Simulation summary

## N₂H₄(ad) → NH₂NH(ad) + H(ad) on EtCp/Ru(0001) (EtCp precoverage 1.3 × 10¹⁴ cm⁻²), slab cell with a surface area of 1.59 nm²
rev-vdW-DF2 results
remark: not checked against measurements
energy change of the surface reaction, each species adsorbed on its own: -0.74 eV

## amorphous hydrogenated silicon carbonitride (a-SiCN:H) containing 39 at.% hydrogen (Si₃₆N₂₂C₂₈H₅₄ model), one Kr atom, at rest in the lowest-energy site of one cell, centered 2.17 Å from the nearest atom of the pristine glass, shortest contact Kr–H 2.80 Å
r2SCAN+rVV10 results
remark: the glass is a bond-switching model
Bader atomic charge Q(Kr): 0.00 e
largest single-atom displacement of the glass network: 1.89 Å
deformation energy of the glass: 0.08 eV

## Hf₂Si in I4/mcm, Hf_Si–V_Si defect complex
RPBE + transition-state theory with r2SCAN vibrations results
remark: the same calculation in r2SCAN missed its lab check on diffusion in compounds
base-10 logarithm of the c-axis defect diffusivity in cm²/s at 300 °C: -20.9

## Y substituting for Al at the 180° domain wall on (21-30) in wurtzite AlN, an IDB* broken by a kink at every 2.5 cells, which steps forward by shifting these kinks along, carrying one defect of charge 0 on every 82 Å² of wall
r2SCAN+rVV10 results
shortest bond distance around Y at the energetically preferred domain-wall site: 2.15 Å
Bader charge of Y at its most stable site at the domain wall: 1.98 e
shortest yttrium bond in the energetically preferred domain: 2.16 Å
Bader atomic charge of Y in the domain where it is most stable: 1.97 e